First-principles data

Task: estimate the PET-OMat-S (machine-learned potential) result for MoRu3 [Imm2, #44] (uniaxial strain ∥ [001]: +1.5%, transverse dimensions constant).
Answer: strain energy E_s 4.421 meV per atom and uniaxial stress σ (positive in tension) 6.456 GPa

Task: estimate the MACE-MPA-0 (machine-learned potential) result for Hf2ZrGeO8 [P2/m] (-1% biaxial strain in the (001) plane).
Answer: strain energy E_s 2.037 meV per atom and average in-plane stress (σ_xx + σ_yy)/2 (tensile > 0) -2.692 GPa

Task: estimate the PBE result for Na3AsS4 [P-42_1c, #114] (-2.4% biaxial strain parallel to (100)).
Answer: strain energy E_s 4.478 meV per atom and average in-plane stress (σ_xx + σ_yy)/2 (tensile > 0) -1.189 GPa

Q: What does MACE-MPA-0 (machine-learned potential) give for Sn5Ge3 [P-43m, #215] (+1.2% biaxial strain parallel to (001))?
A: The strain energy E_s is 1.120 meV per atom and the average in-plane stress (σ_xx + σ_yy)/2 (tensile > 0) is 0.486 GPa.

Q: What does GFN1-xTB (tight binding) give for GaAl2PAs2 [P3m1, #156] (-1.2% biaxial strain parallel to (0001))?
A: The strain energy E_s is 2.823 meV per atom and the average in-plane stress (σ_xx + σ_yy)/2 (tensile > 0) is -1.746 GPa.

Task: estimate the MACE-MPA-0 (machine-learned potential) result for Sn2Ge3Te5 [C2/m, #12] (+1.5% biaxial strain parallel to (001)).
Answer: strain energy E_s 3.156 meV per atom and average in-plane stress (σ_xx + σ_yy)/2 (tensile > 0) 1.142 GPa

Q: What does PET-OMat-S (machine-learned potential) give for Mn2SSe [C2/m] (+1.6% uniaxial strain along [001])?
A: The strain energy E_s is 0.724 meV per atom and the uniaxial stress σ (positive in tension) is 0.858 GPa.

Task: estimate the PBEsol result for Na3Li3CdBr8 [C2/m, #12] (+1.5% biaxial strain parallel to (100)).
Answer: strain energy E_s 1.376 meV per atom and average in-plane stress (σ_xx + σ_yy)/2 (tensile > 0) 0.582 GPa